barium hydroxide (C2), compare: structure by RPBE => electronic band gap from the Hammer–Hansen–Nørskov (RPBE) functional 3.53 eV